Within DFT-r2SCAN, NbMnSb [F-43m] is found to have an energy above competing phases of 121 meV/atom and a states at Fermi level of 0.34 per eV per atom.
Sr2Ta2O7 (strontium pyrotantalate) [Imma] was studied in DFT-r2SCAN, where its energy above competing phases equals 19 meV/atom.
IrB (iridium monoboride) [P63/mmc] was studied in DFT-PBE, where its energy above competing phases equals 23 meV/atom.
Within DFT-r2SCAN, BiBrCaO2 [I4mm] is found to have an energy above competing phases of 11 meV/atom.
Within DFT-r2SCAN, Ge6Ni31Si6 [P321] is found to have an energy above competing phases of 18 meV/atom and a states at Fermi level of 0.62 per eV per atom.
ZrGeSi2 [Cmcm] was studied in DFT-r2SCAN, where its energy above competing phases equals 56 meV/atom and its states at Fermi level equals 0.20 per eV per atom.
Within DFT-r2SCAN, F4GaNa [C2] is found to have an energy above competing phases of 29 meV/atom.
Ni3S5Ti [P-3m1] was studied in DFT-PBE, where its energy above competing phases equals 46 meV/atom.
Within DFT-r2SCAN, CuS (copper(II) sulfide) [F-43m] is found to have an energy above competing phases of 15 meV/atom and a states at Fermi level of 0.82 per eV per atom.
Within DFT-r2SCAN, KLaF4 (potassium lanthanum fluoride) [I41/amd] is found to have an energy above competing phases of 22 meV/atom.
Within DFT-r2SCAN, CoGe3La [I4mm] is found to have an energy above competing phases of -45 meV/atom and a states at Fermi level of 0.35 per eV per atom.
Within r2SCAN+rVV10, CsPd3Sb3Sr [C2/m] is found to have an energy above competing phases of 35 meV/atom and a states at Fermi level of 0.52 per eV per atom.
Al13Hf2Ti5 [Pmmm] was studied in DFT-r2SCAN, where its energy above competing phases equals 22 meV/atom and its states at Fermi level equals 0.38 per eV per atom.
Within r2SCAN+rVV10, Ca2Cl2O2Zn [I4/mmm] is found to have an energy above competing phases of 59 meV/atom.
ScMg3 [P4/nmm] was studied in DFT-r2SCAN, where its energy above competing phases equals 13 meV/atom and its states at Fermi level equals 0.37 per eV per atom.
NaO4TiY [Pnma] was studied in DFT-r2SCAN, where its energy above competing phases equals 17 meV/atom.
Within r2SCAN+rVV10, ZnIn2S4 (zinc indium sulfide) [P21/m] is found to have an energy above competing phases of 13 meV/atom.
Within DFT-r2SCAN, KSrTaO4 [I4mm] is found to have an energy above competing phases of 23 meV/atom.
Within r2SCAN+rVV10, Mg2GaSbO6 [R3] is found to have an energy above competing phases of 26 meV/atom.
KCuSc2Te4 [P2/m] was studied in r2SCAN+rVV10, where its energy above competing phases equals 14 meV/atom.
Within DFT-r2SCAN, Lu2SF4 [P4/mbm] is found to have an energy above competing phases of 39 meV/atom.
Within r2SCAN+rVV10, Tl2AlTeI3 [P21] is found to have an energy above competing phases of 56 meV/atom.
Within DFT-r2SCAN, AlB4Cr3 [Pmmm] is found to have an energy above competing phases of -4 meV/atom and a states at Fermi level of 0.20 per eV per atom.
Pb5Sn4Te10 [R-3m] was studied in DFT-r2SCAN, where its energy above competing phases equals 33 meV/atom and its states at Fermi level equals 0.53 per eV per atom.